{"formula": "orthorhombic YPd2Ge", "sg": "Pnma", "xc": "r2SCAN", "crystal density [g/cc]": 8.53, "energy above the lowest-energy combination of other phases [meV atom⁻¹]": -14, "cohesive energy E_c [eV/atom]": 4.99, "total DOS at the Fermi energy [per eV per atom]": 0.34}
{"formula": "orthorhombic C8N2F4", "sg": "P212121", "xc": "r²SCAN+rVV10", "crystal density [g/cc]": 1.89, "energy above the lowest-energy combination of other phases [meV atom⁻¹]": 406, "cohesive energy E_c [eV/atom]": 5.67}
{"formula": "hexagonal AlTe (aluminum monotelluride)", "sg": "P63/mmc", "xc": "r²SCAN+rVV10", "crystal density [g/cc]": 4.08, "energy above the lowest-energy combination of other phases [meV atom⁻¹]": 3, "cohesive energy E_c [eV/atom]": 3.55}
{"formula": "hexagonal InMo3Se3", "sg": "P63/m", "xc": "r²SCAN+rVV10", "crystal density [g/cc]": 6.92, "energy above the lowest-energy combination of other phases [meV atom⁻¹]": 6, "cohesive energy E_c [eV/atom]": 4.61}
{"formula": "Sc2Pd3Ga", "sg": "P-3m1", "xc": "r2SCAN", "crystal density [g/cc]": 7.99, "energy above the lowest-energy combination of other phases [meV atom⁻¹]": 24, "cohesive energy E_c [eV/atom]": 4.74, "total DOS at the Fermi energy [per eV per atom]": 0.54}
{"formula": "trigonal MnFe4Ga", "sg": "P-3m1", "xc": "r2SCAN", "crystal density [g/cc]": 7.86, "energy above the lowest-energy combination of other phases [meV atom⁻¹]": 42, "cohesive energy E_c [eV/atom]": 4.18, "total DOS at the Fermi energy [per eV per atom]": 0.62}
{"formula": "orthorhombic Ti4ZnN2", "sg": "Cmcm", "xc": "r2SCAN", "crystal density [g/cc]": 5.51, "energy above the lowest-energy combination of other phases [meV atom⁻¹]": 16, "cohesive energy E_c [eV/atom]": 5.53, "total DOS at the Fermi energy [per eV per atom]": 0.34}
{"formula": "cubic NaSr4B3N6", "sg": "Im-3m", "xc": "r2SCAN", "crystal density [g/cc]": 3.80, "energy above the lowest-energy combination of other phases [meV atom⁻¹]": -60, "cohesive energy E_c [eV/atom]": 5.22, "experiment": "density 3.754 g/cm³ (cubic, calculated from X-ray cell)"}
{"formula": "LiBa2OsO6", "sg": "Fm-3m", "xc": "r2SCAN", "crystal density [g/cc]": 7.10, "energy above the lowest-energy combination of other phases [meV atom⁻¹]": -71, "cohesive energy E_c [eV/atom]": 5.34, "total DOS at the Fermi energy [per eV per atom]": 0.37}
{"formula": "orthorhombic Sc6MgIr5", "sg": "Immm", "xc": "r2SCAN", "crystal density [g/cc]": 10.15, "energy above the lowest-energy combination of other phases [meV atom⁻¹]": 15, "cohesive energy E_c [eV/atom]": 6.08, "total DOS at the Fermi energy [per eV per atom]": 0.35}
{"formula": "monoclinic Zr2RhCu", "sg": "P21/m", "xc": "r²SCAN+rVV10", "crystal density [g/cc]": 8.17, "energy above the lowest-energy combination of other phases [meV atom⁻¹]": -10, "cohesive energy E_c [eV/atom]": 5.98, "total DOS at the Fermi energy [per eV per atom]": 0.54}
{"formula": "monoclinic Sn2P2Se6 (tin selenohypodiphosphate)", "sg": "Pc", "xc": "r²SCAN+rVV10", "crystal density [g/cc]": 4.90, "energy above the lowest-energy combination of other phases [meV atom⁻¹]": 10, "cohesive energy E_c [eV/atom]": 3.32, "experiment": "Sn2P2Se6 (P21/c): density 5.056 g/cm³ (single crystal, calculated from X-ray cell)"}